LiCaYMg3N4 (No. 7) by r2SCAN → bulk modulus 117 GPa
MoRh2 (No. 63) by r2SCAN → bulk modulus 293 GPa
Sm2YAu3Sb4 (R-3m) by r2SCAN → bulk modulus 73 GPa
LiIn4Al3As6Te2 (No. 81) by r2SCAN+rVV10 → bulk modulus 53 GPa
YAsTe (Pnma) by r2SCAN+rVV10 → bulk modulus 72 GPa
LiPt3 (No. 65) by r2SCAN → bulk modulus 206 GPa
MgHf4Nb6Sn4C8 (No. 10) by r2SCAN → bulk modulus 139 GPa
Ra2PO2N2H (No. 19) by r2SCAN+D4 → bulk modulus 72 GPa